Computed values

According to LDA, a neutral Si-on-Mg antisite defect (SiMg) (4-fold site) in ordered Mg₂Sn₀.₅Si₀.₅O₄ in C2/m (28-atom cell, μ_i = μ_i(pure element)) (remark: doubtful: it includes the strain energy of another functional's geometry) has a formation energy of 4.0 eV.

According to PBEsol, a neutral Ni-on-Ir antisite defect (NiIr) in HfIrNiRh in Pmmm (32-atom cell, μ_i = μ_i(pure element)) has a formation energy of 0.3 eV.

According to GAM, a neutral Ru vacancy (VRu) in C₂MnRuY in I-4m2 (25-atom cell, μ_i = μ_i(pure element)) (remark: doubtful: it includes the strain energy of another functional's geometry) has a formation energy of 1.6 eV.

According to MS0, a neutral Sb vacancy (VSb) (site 5 of 6) in Al₅InSb₆ in Pm (24-atom cell, μ_i = μ_i(pure element)) (remark: doubtful: it includes the strain energy of another functional's geometry) has a formation energy of 3.8 eV.

At the PET-OMat-S (machine-learned potential) level, a neutral Ca-on-Hf antisite defect (CaHf) in Al₂CaCu₄Hf in P-6m2 (32-atom cell, μ_i = μ_i(pure element)) shows a formation energy of 0.9 eV.

According to HSE06, a neutral Ti-on-Hf antisite (site 2 of 3) in Hf5TiC2N4 in P-3m1 (36-atom cell, from the pure elements) (remark: doubtful: it includes the strain energy of another functional's geometry) has a formation energy of 0.2 eV.

At the r2SCAN+D3(BJ) level, a neutral Mg-on-Sr antisite defect (MgSr) in AgAl₂MgSr in Imm2 (25-atom cell, μ_i = μ_i(pure element)) shows a formation energy of 1.9 eV.

According to r2SCAN+SOC, a neutral Zn vacancy (VZn) in Ag₂La₅Zn in I4/mcm (32-atom cell, μ_i = μ_i(pure element)) (remark: doubtful: it includes the strain energy of another functional's geometry) has a formation energy of 1.1 eV.

According to HSE06, a neutral Ga-on-Sc antisite defect (GaSc) in Ga₆ScY₂ in P-31m (54-atom cell, μ_i = μ_i(pure element)) (remark: doubtful: it includes the strain energy of another functional's geometry) has a formation energy of 2.8 eV.

According to rev-vdW-DF2, a neutral Se-on-W antisite defect (SeW) (site 2 of 2) in MoSe₈TaW₂ in Cm (24-atom cell, μ_i = μ_i(pure element)) (remark: doubtful: it includes the strain energy of another functional's geometry) has a formation energy of 3.7 eV.

According to SCAN+rVV10, a neutral Ga-on-Cr antisite defect (GaCr) in CrGa₃ in P4₂/mnm (in the gallium-rich limit, using a cell of 32 atoms) (remark: doubtful: it includes the strain energy of another functional's geometry) has a formation energy of 1.6 eV.

At the HSE06 level, a neutral Nb vacancy (VNb) in Ba₃Nb₄O₁₂ in Im-3m (38-atom cell, μ_i = μ_i(pure element)) (remark: doubtful: it includes the strain energy of another functional's geometry) shows a formation energy of 7.3 eV.